Computed values

Within r2SCAN+rVV10, KHgRuCl6 (P312, trigonal) is found to have a K quadrupolar asymmetry parameter η_Q of 0.00, a V_zz(Hg) of 9.15 ×10²¹ V/m² and a Hg quadrupolar asymmetry parameter η_Q of 0.00.
La2Cr2C3 (C2/m, monoclinic) was studied in r2SCAN + spin-orbit coupling, where its orbital moment of Cr with magnetisation in the [0.59 0 1] direction equals -0.010 μB.
YMg2Ni9 (R-3m, rhombohedral) was studied in r2SCAN + spin-orbit coupling, where its magnetic anisotropy constant K equals -0.14 MJ/m³ and its E_MCA equals -0.015 meV per magnetic atom.
AgGa4S7 (Pmn21) was studied in r2SCAN+rVV10 shifted to the HSE06 gap, where its optical absorption coefficient for vertical transitions at a wavelength of 589 nm equals 5.4 per μm.
Within r2SCAN, Sr2MnFeO6 (Fm-3m, cubic) is found to have a Curie–Weiss temperature of 257 K.
MgNi2O4 (C2/m, monoclinic) was studied in r2SCAN+U, where its effective density of states in the valence band at 300 K equals 4e+19 cm⁻³, its energy separation to the next valence band of the same spin equals 0.03 eV and its energy separation between the spin-up and spin-down valence-band maxima equals 1.16 eV.
Within r2SCAN + spin-orbit coupling, LaMn2P2 (I4/mmm, tetragonal) is found to have a magnetic anisotropy constant K of 0.24 MJ/m³ and an E_MCA of 0.069 meV per magnetic atom.
Mg4HgS5 (R3m, rhombohedral) was studied in r2SCAN, where its 298 K rms displacement ⟨u_c²⟩^(1/2) of magnesium atoms equals 0.119 Å, its rms vibrational amplitude of magnesium in a direction perpendicular to c at 298 K equals 0.115 Å, its 298 K rms displacement ⟨u_c²⟩^(1/2) of mercury atoms equals 0.187 Å, its rms vibrational amplitude of mercury in a direction perpendicular to c at 298 K equals 0.183 Å, its 298 K rms displacement ⟨u_c²⟩^(1/2) of sulfur atoms equals 0.117 Å and its rms vibrational amplitude of sulfur in a direction perpendicular to c at 298 K equals 0.118 Å.
amorphous Fe63B16Co11Si10 was studied in r2SCAN (remark: a learned potential made the glass), where its modulus of elasticity equals 158.191 GPa.
The 193Ir Mössbauer spectrum of Ta2Ir2InSb (I-42d, tetragonal) was studied in r2SCAN, where its Ir quadrupole splitting equals 1.43 mm/s, its V_zz(Ir) equals 8.17 ×10²¹ V/m² and its Ir quadrupolar asymmetry parameter η_Q equals 0.93.
Within r2SCAN, the 99Ru Mössbauer spectrum of RuOF (P41212) is found to have a Ru quadrupolar asymmetry parameter η_Q of 0.44.
Within r2SCAN, SrCaZn (P4/nmm, tetragonal) is found to have a g(E_F) of 0.59 per eV per atom.
ZnInGaSeS3 (P1) was studied in r2SCAN, where its r.m.s. amplitude of vibration of sulfur parallel to the a axis at 298 K equals 0.104 Å, its rms displacement of S along the b axis at 298 K equals 0.105 Å and its 298 K rms displacement ⟨u_c²⟩^(1/2) of sulfur atoms equals 0.100 Å.
A Ba-on-Sr antisite in Ba2SrTeO6 (R-3, rhombohedral) (in the growth that favours it most) was studied in r2SCAN with HSE06 band edges (remark: further charges may be stable), where its energy of formation for net charge +1 with the electron chemical potential at the VBM equals -0.38 eV and its energy of formation for net charge 0 with the electron chemical potential at the VBM equals 0.43 eV.
Within HSE06 + spin-orbit coupling, negative charge carriers (e⁻) in Ag3VSe3S (R3m, rhombohedral) (remark: The electrons are so heavy that they may hop rather than move in bands, which the calculation assumes) is found to have an absolute Seebeck coefficient S(T = 300 K) at doping level N = 1e+18 cm⁻³ of -777 uV/K, an absolute Seebeck coefficient S(T = 300 K) at doping level N = 1e+19 cm⁻³ of -578 uV/K, an absolute Seebeck coefficient S(T = 300 K) at doping level N = 1e+20 cm⁻³ of -382 uV/K and an absolute Seebeck coefficient S(T = 300 K) at doping level N = 1e+21 cm⁻³ of -195 uV/K.
LiLa(CO3)2 (C2/c, monoclinic) (at 300 K) was studied in r2SCAN, where its intragranular κ_lat along the a axis (grain size 100 nm) equals 2.6 W m-1 K-1 and its lattice thermal conductivity along the c axis within a single 100 nm grain equals 1.9 W m-1 K-1.
Within r2SCAN + spin-orbit coupling, VNi9Sb2 (P4/mmm, tetragonal) is found to have a magnetic anisotropy constant K of 0.62 MJ/m³ and an E_MCA of 0.14 meV per magnetic atom.
An interstitial H atom in Ti3O3N2 (Cm, monoclinic) was studied in r2SCAN with HSE06 band edges, where its unpaired electron number in the q = +1 state equals 0.00, its unpaired electron number in the q = 0 state equals 1 and its unpaired electron number in the q = -1 state equals 0.00.
Y4ScAg (P4/mmm) was studied in r2SCAN, where its electron population outside the atomic regions per formula unit equals 0.39.
Experimentally, FeCl2 (lawrencite, R-3m) has a refractive index of 1.567 (at 589 nm, in the basal plane). FeCl2 (C2/m, monoclinic) was studied in r2SCAN+U+rVV10 shifted to the HSE06 gap, where its n (λ = 589 nm, E nearly ⊥ ab) equals 1.88, its refractive index for 589 nm light polarised at an angle of 6° to the a-axis equals 1.95 and its b-axis refractive index at 589 nm equals 1.97.
Within r2SCAN with HSE06 band edges, substitutional vanadium on the Y site in YB3O6 (Ibam, orthorhombic) is found to have a PL FWHM (300 K, hole capture, initial charge -1) of 0.76 eV.
Within r2SCAN, Sr2Pt4AuAs3 (P-4m2, tetragonal) is found to have an absolute value of eQV_zz/h at the gold nucleus of 92.5 MHz and a maximum gold nuclear quadrupole resonance (NQR) frequency of 46.3 MHz.
LaAuSb2 (P4/nmm, tetragonal) was studied in RPBE, where its elastic stiffness constant C33 equals 73.5 GPa, its elastic stiffness constant C44 equals 26.1 GPa and its elastic stiffness constant C66 equals 38.5 GPa.
Within r2SCAN, NaBa3PdO6 (R-3c) is found to have a spin wave stiffness D of 467 meV Å² and an exchange constant A of 1.1 pJ/m.